First-principles data

| compound | symmetry | case | experimental value | functional | remark | surface energy γ [J/m^2] |
|---|---|---|---|---|---|---|
| In (indium) | P6_3/mmc | (0001)-oriented surface, 8.3 Å thick | In (phase not stated): mean surface energy = 0.674 J/m² (high temperature, printed temperature unit doubtful) | revPBE | doubtful: it includes the strain energy of another functional's geometry | 0.2 |
| PbSn3O8 | Cmmm | (010)-oriented surface, 10.4 Å thick | - | r2SCAN+rVV10 | - | 1.4 |
| ZrN (zirconium mononitride) | P6_3/mmc | (10-10)-oriented surface, 11.0 Å thick | - | PET-OMAD-S (machine-learned potential) | - | 2.1 |
| B2 cobalt aluminide | - | (110)-oriented surface, 18.1 Å thick | - | MEAM (force field) | - | 1.8 |
| tetragonal LaC2 | I4/mmm | (110) surface, 5.5 Å film | - | DFT (PBEsol) | - | 0.7 |
| HfTiN2 | P4/mmm | (110)-oriented surface, 10.9 Å thick | - | PW91 | doubtful: it includes the strain energy of another functional's geometry | 1.2 |
| SbAs (antimony arsenide) | R3m | (11-20)-oriented surface, 18.3 Å thick | - | MACE-MPA-0 (machine-learned potential) | - | 0.5 |
| PdAuSn8 | C222 | (010) surface, 5.8 Å film | - | PET-OMat-S (machine-learned potential) | - | 0.3 |
| ScHfCo2 | Fm-3m | (110)-oriented surface, 8.9 Å thick | - | PET-OMat-S (machine-learned potential) | - | 1.6 |
| BiCuSeO | P4/nmm | (100) surface, 5.9 Å film | - | PBE+D3 | doubtful: it includes the strain energy of another functional's geometry | 0.8 |
| matlockite (PbFCl) | P4/nmm | (100)-oriented surface, 4.1 Å thick | - | DFT (PBEsol) | - | 0.2 |
| Ga5PAs4 | R3m | (11-20)-oriented surface, 4.0 Å thick | - | r2SCAN meta-GGA | doubtful: it includes the strain energy of another functional's geometry | 0.6 |
| Fe (iron) | Fm-3m | (001)-oriented surface, 3.4 Å thick | Fe (phase not stated): mean surface energy = 2 J/m² (high temperature, creep of wires) | DFT (PBEsol) | doubtful | 3.7 |
| PdNiGeSi | Pmn2_1 | (100)-oriented surface, 7.0 Å thick | - | RPBE | doubtful: it includes the strain energy of another functional's geometry | 1.1 |
| InAlPSb | R3m | (11-20)-oriented surface, 4.2 Å thick | - | DFT (PBEsol) | - | 0.4 |
| Pb4SnSe5 | I4/mmm | (110)-oriented surface, 12.1 Å thick | - | vdW-DF-cx | doubtful: it includes the strain energy of another functional's geometry | 0.4 |